Simulation summary

compound & symmetry & functional & result \\
\hline
tetragonal UPtGa$_{5}$ & P4/mmm & r²SCAN & states at the Fermi level per eV per atom of its element (U 6d) 0.33; states at the Fermi level per eV per atom of its element (U 5f) 1.34; states at the Fermi level per eV per atom of its element (Pt 5d) 0.19; states at the Fermi level per eV per atom of its element (Ga 4s) 0.030; states at the Fermi level per eV per atom of its element (Ga 4p) 0.16 \\
ScMgAg4 & C2/m & r²SCAN & interband ε2 (3 eV) 13; interband ε2 (5 eV) 5.1 \\
monoclinic V$_{5}$W$_{5}$Mo$_{2}$ & C2/m & r²SCAN & unscreened plasma energy of free electrons 6.06 eV; least unscreened plasma energy over polarisations 5.81 eV; lowest plasmon 10.99 eV; plasmonic quality −ε1/ε2 at 633 nm 0.04; sunlight absorbed by an opaque piece 35 %; daylight through a 10 nm film 17 % \\
V6CoSi & Pm-3 & r²SCAN & absorption of a small sphere in water (400 to 700 nm) 11 μm²/μm³; absorption of a small sphere in water (700 to 1350 nm) 2.5 μm²/μm³ \\
Ce6TiSi2S14 & P3 & r²SCAN & mean electron mass 3.50 m_e \\
rhombohedral Ni(ClO$_{4}$)$_{2}$ & R-3 & r2SCAN+rVV10 & electrons per atom (filled shells, Ni 3d) 8.2; band centre from the valence band top (filled shells, Ni 3d) -1.40 eV; electrons per atom (filled shells, Cl 3p) 1.4; band centre from the valence band top (filled shells, Cl 3p) -8.03 eV; electrons per atom (filled shells, O 2p) 4.7; band centre from the valence band top (filled shells, O 2p) -3.54 eV \\
tetragonal Sc$_{3}$IrAu$_{2}$ & P4/mmm & r²SCAN & plasma frequency 5.05 eV; rms Fermi velocity 5.40 ×10⁵ m/s; resistivity times mean free path 11.2 ×10⁻¹⁶ Ω m²; lowest plasma frequency 3.90 eV; highest plasma frequency 5.54 eV; resistivity times mean free path along best axis 9.63 ×10⁻¹⁶ Ω m² \\
monoclinic K$_{2}$NdErTe$_{4}$ & P2/m & r2SCAN+rVV10 & energy of formation -1.65 eV/atom \\
K3BiAs6Se12 & P-3 & r2SCAN+rVV10 & energy of formation -0.50 eV/atom \\
hexagonal CaNi$_{2}$B & P6$_{2}$22 & r²SCAN & resistivity times mean free path along worst axis 24.0 ×10⁻¹⁶ Ω m² \\
orthorhombic Co$_{3}$Pt & Cmmm & r²SCAN & colour CIELAB (L*) 83; colour CIELAB (a*) 1; colour CIELAB (b*) -1; colour CIELAB (C*) 1 \\
orthorhombic Sr$_{3}$Au$_{4}$Al$_{4}$ & Immm & r²SCAN & states at Fermi level with spin-orbit coupling 0.45 per eV per atom \\
orthorhombic ScFeOs & Imma & r²SCAN & electrons per atom (filled shells, Sc 3d) 1.9; band centre from the Fermi level (filled shells, Sc 3d) -2.10 eV; electrons per atom (filled shells, Fe 3d) 6.7; band centre from the Fermi level (filled shells, Fe 3d) -2.82 eV; electrons per atom (filled shells, Os 5d) 7.1; band centre from the Fermi level (filled shells, Os 5d) -3.07 eV \\
orthorhombic TaVB & Pnma & r²SCAN & mean Bader charge (Ta) 1.00 e; mean Bader charge (V) 0.68 e; mean Bader charge (B) -1.68 e \\
monoclinic La$_{2}$CoSn$_{2}$ & C2/m & r²SCAN & largest spin moment within a sphere 1.73 μB \\
rhombohedral CaNiIr$_{2}$Al$_{4}$ & R-3m & r²SCAN & mean Bader basin volume (Ca) 14.9 Å³; mean Bader basin volume (Ni) 14.4 Å³; mean Bader basin volume (Ir) 34.7 Å³; mean Bader basin volume (Al) 8.6 Å³ \\
Mg3RhGa & Cmcm & r²SCAN & elastic constant (C44) 30.2 GPa; elastic constant (C55) 52.4 GPa; elastic constant (C66) 44.1 GPa \\
orthorhombic Na$_{2}$YWO$_{4}$(PO$_{4}$) & Ibca & r²SCAN & distance to the next valence band 0.00 eV \\
triclinic C$_{11}$H$_{11}$BF$_{2}$O$_{3}$S & P-1 & r2SCAN + spin-orbit coupling & r2SCAN gap with the coupling 2.38 eV \\
Sr3Co2TiO9 & C2 & r2SCAN+U & field gradient Vzz (Co) 11.1 ×10²¹ V/m²; field gradient's asymmetry (Co) 0.04; quadrupole coupling size (Co) 113 MHz; highest NQR line (Co) 24.2 MHz; field gradient Vzz (Ti) -1.70 ×10²¹ V/m²; field gradient's asymmetry (Ti) 0.84 \\
cubic Pd$_{7}$Te & Fm-3m & r²SCAN & mean Bader charge (Pd) -0.07 e; mean Bader charge (Te) 0.46 e \\
Mg5ZnIn2 & I4/mmm & r²SCAN & unscreened plasma energy of free electrons 7.85 eV; least unscreened plasma energy over polarisations 6.82 eV; lowest plasmon 11.44 eV; plasmonic quality −ε1/ε2 at 633 nm 2.3; sunlight absorbed by an opaque piece 13 %; daylight through a 10 nm film 18 % \\
monoclinic PbIn$_{2}$PaCl$_{8}$ & P2/m & r2SCAN+rVV10 & electrons per atom (filled shells, Pa 6d) 2.1; electrons per atom (filled shells, Pa 5f) 1.8; band centre from the valence band top (filled shells, Pa 5f) -1.51 eV; electrons per atom (filled shells, Cl 3p) 5.4; band centre from the valence band top (filled shells, Cl 3p) -4.01 eV \\
monoclinic Rb$_{3}$U$_{2}$PuTe$_{6}$ & C2/m & r2SCAN+rVV10 & net moment 0.00 μB/atom \\